DFT results

| crystal | system | method | remark | electron barrier from the Fermi level to the oxide's CBM [eV] |
|---|---|---|---|---|
| stack of orthorhombic Hf0.5Zr0.5O2 between W(001) electrodes with 6.0 more O per nm² | interface ID: 1 | r²SCAN | one small model of the interface; the same calculation in HSE06 failed its lab check | 1.24 |
| stack of monoclinic HfO2(010) between TiN(001) electrodes with 7.5 more O per nm² | interface ID: 2 | LAK | one small model of the interface; the same calculation in HSE06 failed its lab check | 2.04 |
| TaN(001)/a-HfO2/TaN(001) stack with 4.8 additional O atoms per nm² | interface ID: 2 | r²SCAN | one small model of the interface; the same calculation in HSE06 failed its lab check | 1.14 |
| stack of monoclinic HfO2(010) between Mo(110) electrodes with 5.6 more O per nm² | interface ID: 2 | LAK | one small model of the interface; the same calculation in HSE06 failed its lab check | 1.36 |